Simulation summary

BaAuZnGe2 in I4mm by DFT-PBEsol → N(E) within ~0.2 eV of EF 0.324 states/eV per atom, G_Hill 33.89 GPa, Hill Young's modulus EH 87.50 GPa, C11 119.5 GPa, C12 37.11 GPa, C13 52.69 GPa
Ta2Pb in I4/mmm by DFT-HSE06 → N(E) within ~0.2 eV of EF 0.295 states/eV per atom, ⟨vF⟩ 6.202 10⁵ m/s